Computed values

MoVSeTe3 in C2/m, monoclinic, two-dimensional structure, number of layers: 1 by r²SCAN+rVV10 (remark: doubtful) → work function 5.42 eV
ordered In0.6Al0.4P(100) in C2, monoclinic, thickness t = 9.0 Å by MACE-MPA-0+D3(BJ) (machine-learned potential) → surface energy 1.49 J/m²
CuAlTe2 in Pm, monoclinic, two-dimensional structure, number of layers: 1 by r²SCAN+D3(BJ) → mean distance to the nearest neighbour 2.630 Å, height between the outermost atoms 3.394 Å, lattice constant a 4.075 Å, lattice constant b 4.081 Å
Si3Ge2Sn in Cm, (010) surface, 8.0 Å film, hydrogen-capped by HSE06 hybrid DFT → calculated smallest direct gap 1.660 eV, surface energy relative to the bulk and H2 molecules 0.178 J/m²
Lu2C3N6 in R-3c, rhombohedral, point defect Ca_Lu, 1 out of 8 by r2SCAN meta-GGA → net spin moment of the cell 1 μB, largest spin moment on one atom 0.043 μB
VRu4Ge3(100) in I4/mmm, tetragonal, thickness t = 10.6 Å by r2SCAN meta-GGA → mean distance to the nearest neighbour 2.512 Å, distance between the film's outermost nuclei 9.088 Å, shortest distance between two atoms 2.435 Å
BaMgAu in P4/nmm, (101) surface, 15.9 Å film by HSE06 hybrid DFT → calculated band gap 0.00 eV
Co4PdAl5(110) in P4/mmm, tetragonal, thickness t = 4.0 Å by HSE06 hybrid DFT → calculated band gap 0.00 eV
Rb2RhCo2S4 in Fmmm, orthorhombic, point defect Ir_Co, 1 out of 8 by vdW-DF-cx → net spin moment of the cell 11.95 μB, largest spin moment on one atom 1.099 μB
ordered Hf0.5Zr0.5O2 in I41md, tetragonal, point defect Zr_Hf⁰, 24-atom supercell, referenced to the pure elements by MS-PBEl (remark: doubtful: it includes the strain energy of another functional's geometry) → formation energy 0.15 eV
YRuPbSi in P21/m, monoclinic by HSEsol → calculated band gap 0.00 eV
Pd4Cu3Ga in I4/mmm by DFT (PBEsol) → density of states within about 0.4 eV of the Fermi level 0.274 states/eV per atom
Cu3Au-type VIr3(311), thickness t = 6.9 Å by DFT-LDA → density of states within about 0.2 eV of the Fermi level 1.055 states/eV per atom
Ti6BP2 in P-62m, (10-10) surface, 16.9 Å film by BLYP (remark: doubtful: it includes the strain energy of another functional's geometry) → surface energy 1.84 J/m²
YZr3N4 in Pm-3m, cubic, point defect C_i⁰, 32 atoms/cell by v2-sregTM → density of states within about 0.4 eV of the Fermi level 0.257 states/eV per atom
PdAgF4 in C2/c, monoclinic, point defect S_F (2-fold site), 1 out of 16 by DFT-LDA → density of states within about 0.4 eV of the Fermi level 0.416 states/eV per atom
V2Ru3Fe3 in R3m, Cr substituting for V (14-fold site), 1 in 8 by DFT (PBEsol) (remark: doubtful) → density of states within about 0.4 eV of the Fermi level 0.882 states/eV per atom, spin polarisation near the Fermi level -10.48 %, net spin moment of the cell 34.37 μB, largest spin moment on one atom 2.873 μB
H4MnPO5F in P-1 by TASK → largest spin moment on one atom 4.681 μB
LaPd4In2, (101) film, about 9 Å thick (on the ordered crystal's own axes), with Cd for the outermost In by HSE06 hybrid DFT → density of states within about 0.2 eV of the Fermi level 0.460 states/eV per atom
Nb, point defect Sb_Nb, 1 out of 54 by r2SCAN meta-GGA → density of states within about 0.4 eV of the Fermi level 1.270 states/eV per atom
Ca3Mg2Ag in P4/mmm, (110) surface, 10.5 Å film by HSE06 hybrid DFT (remark: doubtful: it includes the strain energy of another functional's geometry) → surface energy 0.58 J/m²
HfTiCu(100) in P4/nmm, tetragonal, thickness t = 7.6 Å by PET-MAD-S 1.6 (machine-learned potential) → surface energy 2.27 J/m²
Sc6Se5 in C2/m, (110) surface, 10.8 Å film by HSE06 hybrid DFT → calculated band gap 0.00 eV
AuCu2SiS4 in I-42m by DFT (PBEsol) (remark: without LO-TO splitting) → highest zone-center phonon 498 cm⁻¹